Computed values

| Crystal | Theory | Remark | ΔE of reaction with adsorbates at infinite separation [eV] |
|---|---|---|---|
| the reaction Hf(CH3OH)(MeCp)2(NH2)* → Hf(MeCp)2(NH2)* + CH3OH* on Hf/N-terminated HfN(100) | optB88-vdW//rev-vdW-DF2 | this method puts whole depositions too far uphill | -0.32 |